Simulation summary

Within DFT-PBEsol, the (010) surface of InGaAlP3 (Imm2) (7.9 Å film) is found to have a VBM depth below vacuum of 5.38 eV.
The (11-20) surface plane of Zn3S2Se (P3m1) (3.9 Å thick film) was studied in DFT-PBEsol, where its mean nearest-neighbor separation equals 2.264 Å, its film thickness (nucleus to nucleus) equals 2.537 Å and its minimum nearest-neighbour distance equals 2.239 Å.
Fe6PtNi (P-6m2) was studied in DFT-r2SCAN, where its E_form equals -0.02 eV/atom.
Ti3SiO8 (Immm) was studied in DFT-PBEsol, where its E_form equals -3.02 eV/atom.
The (110) surface of zinc-blende SiGe (F-43m) (7.9 Å film, hydrogen-capped) was studied in RPBE, where its VBM depth below vacuum equals 4.61 eV.
CaMnSi (P4/nmm) was studied in r²SCAN+rVV10, where its net magnetization equals 0.77 μ_B/atom.
Within PET-OMAD-S+D3(BJ) (machine-learned potential), a S_Se (q = 0) center (site 1 of 3) in In3GaSe3S (P3m1) (32-atom cell, chemical potentials of the pure elements) is found to have a formation energy E_f of -0.36 eV.
Within PBE0@PBE, a sheet of Hf3S4Se2 (Cm) (2 layers) is found to have a calculated minimum vertical band gap of 2.454 eV.
ordered Sn0.0625Ge0.0625Si0.875 (Cm) was studied in PBEsol0, where its calculated max. energy gap near EF equals 1.324 eV and its calculated energy separation between the highest filled and lowest empty states equals 1.324 eV.
A V_Ti (q = 0) center (site 1 of 2) in BaSr2Ti3O9 (P-3m1) (30 atoms per supercell) was studied in DFT (LDA), where its calculated max. energy gap near EF equals 1.897 eV and its calculated energy separation between the highest filled and lowest empty states equals 0.000 eV.
Se substituting for S (4-fold site) in Cs2S3 (Cc) (1 in 18) was studied in r²SCAN+D3(BJ) (remark: doubtful: it includes the strain energy of another functional's geometry), where its energy of substitution equals 0.12 eV.
The (110) surface of γ-CuBr (F-43m) (10.1 Å film) was studied in DFT-PBE, where its VBM depth below vacuum equals 5.02 eV.
Within vdW-DF-cx, the (010) surface plane of Ta2O5 (Cmmm) (19.5 Å thick film) is found to have a VBM depth below vacuum of 5.50 eV.
The (11-20) surface plane of SrSi2 (P-3m1) (4.0 Å thick film) was studied in vdW-DF-cx (remark: doubtful), where its D(E) averaged from about 0.2 eV below to about 0.2 eV above EF equals 0.388 states/eV per atom.
In2PSb (P3m1) was studied in PET-OMat-S+D3(BJ) (machine-learned potential), where its K0 equals 49 GPa.
Within PBE+D3(BJ), TaNbW2S8 (Pmm2) is found to have an atomic volume of 18.0 Å3/atom.
Within DFT-PBEsol, the (11-20) surface of LaLuCO (R3m) (7.1 Å film) is found to have a VBM depth below vacuum of 2.70 eV.
Co6Ni2Si3Ge (Pm) was studied in DFT-r2SCAN, where its E_form equals -0.31 eV/atom.
The (10-10) surface plane of HfN (P6_3/mmc) (10.8 Å thick film) was studied in SevenNet-l3i5 (machine-learned potential), where its γ_surf equals 1.92 J m-2.
Experiment gives undoped NaNbO3 (Pbcm) a band gap of 3.4 eV (photoconductivity). Li substituting for Na in NaNbO3 (R3c) (1 in 8) was studied in HSE06@PBE, where its calculated max. energy gap near EF equals 4.725 eV and its calculated energy separation between the highest filled and lowest empty states equals 4.725 eV.
As measured, Ni3Sb (Pmmn) has a formation enthalpy of -75.3 kJ/mol (δ). Ni3Sb (Pmmn) was studied in DFT-PBEsol, where its E_form equals -0.20 eV/atom.
Within PET-OMat-S (machine-learned potential), the (11-20) surface plane of B2AlP2As (P3m1) (5.2 Å thick film) is found to have a γ_surf of 0.96 J m-2.
Within DFT-PBE, the (110) surface plane of MoSi2-type Ti2Zn (4.3 Å thick film) is found to have a γ_surf of 1.77 J m-2.
Within DFT-PBEsol, ordered Si0.5Ge2.5N4 (R-3m) is found to have an electron band mass of 0.40 m_e.